When S on a Ru site at the Σ9 (221)[1-10] symmetric tilt grain boundary of CsCl-structured RuAl (substituting on the most compressed Ru site, one solute atom per 0.80 nm²) is calculated with DFT (r2SCAN) (remark: not checked against measurements; the solute relaxes over 1 Å off that site), the solute binding energy relative to a substitutional site in bulk RuAl, negative if bound is -1.41 eV.

When Si substituting for Al at the coincidence interface of RuAl(110) with Ti-terminated TiN(111) (substituting on the most compressed Al site, one solute atom per 1.64 nm², matched at 13:21 surface cells, rotated by 11.3°, TiN strained by 1.7% and -1.2%) is calculated with DFT (r2SCAN) (remark: not checked against measurements; an idealized interface, with no sites tried inside the TiN), the solute binding energy relative to a substitutional site in bulk RuAl, negative if bound is 0.23 eV.

When Si substituting for Al at the metastable form of the coincidence interface of RuAl(110) with O-terminated α-quartz SiO2(0001) (substituting for Al 2.7 Å from the interface plane, one solute atom per 1.26 nm², matched at 10:6 surface cells, rotated by 0°, SiO2 strained by 1.1% and -1%) is calculated with DFT (r2SCAN) (remark: not checked against measurements; an idealized interface, with no sites tried inside the SiO2; the partner has distorted; the clean interface may be only metastable; may not be fully relaxed; the host has moments that may be an artifact; the interface was relaxed in a higher electronic state), the solute binding energy relative to a substitutional site in bulk RuAl, negative if bound is 0.14 eV.

When Ru replacing Al at the coincidence heterointerface of RuAl(110) and the Si-terminated (111) face of 3C-SiC (one antisite atom per 1.64 nm², matched at 13:20 surface cells, rotated by 16.1°, SiC strained by 0.8% and -1.3%) is calculated with DFT (PBEsol) (remark: not checked against measurements; an idealized interface, with no sites tried inside the SiC), the E$_{seg}$ at the most stable segregation site, relative to a substitutional site in bulk RuAl (negative if bound) is -0.86 eV.